WMoS2Te2, vanadium dopant on a molybdenum site in a sheet, 16.7% V-doped, at an in-plane biaxial strain of +2.4% by DFT-PBEsol → out-of-plane distance between the outermost atoms 3.627 Å, ⟨d_NN⟩ (dopant site, 6-fold coordination) 2.492 Å, per-atom area change ΔA/A_0 0.000 %
MnP-type PtSi(001), d_slab = 12.0 Å by WC (remark: doubtful: it includes the strain energy of another functional's geometry) → γ_surf 1.82 J/m²
K4Bi2O5 (Amm2, no. 38) by DFT-PBE → heat of formation -1.28 eV per atom
defect chalcopyrite HgGa2Se4 (I-4, no. 82), sulfur dopant on a selenium site (S_Se), substituted fraction x = 1/20 by DFT (LDA) → computed width of the largest electronic gap close to E_F 0.876 eV, computed gap between the highest occupied and lowest unoccupied levels 0.876 eV; vs expt.: undoped HgGa2Se4 (defect chalcopyrite, I-4): band gap 1.95 eV (298 K)
GeSi3O8 (Cmmm, no. 65), neutral oxygen vacancy (V_O) (site 2 of 3), 24-atom simulation cell, with respect to the elemental phases by PBE+D3(BJ) (remark: doubtful: it includes the strain energy of another functional's geometry) → formation enthalpy 5.24 eV
CsGeBr2Cl(010) (Cm, no. 8), d_slab = 16.0 Å by DFT-PBE → CBM depth below vacuum 3.41 eV
HfZrN2(11-20) (P-6m2, no. 187), d_slab = 6.3 Å by DFT-PBEsol → average nearest-neighbor distance 2.125 Å, film thickness measured between the outermost atomic centers 4.702 Å, shortest nearest-neighbor distance 2.061 Å
VSiC2(11-20) (P3m1, no. 156), d_slab = 4.7 Å by DFT-PBE (remark: doubtful: it includes the strain energy of another functional's geometry) → γ_surf 2.33 J/m²